Computed values

Si(111) with one H on every top Si atom after H→I exchange of 2.6 per nm², removal of one surface atom as SiI2(g), lateral cell area of 1.15 nm²
functional: r²SCAN+rVV10
remark: not checked against measurements; an upper bound
energy cost of removal at the easiest site found, with any ligands abstracted from the surface: 6.93 eV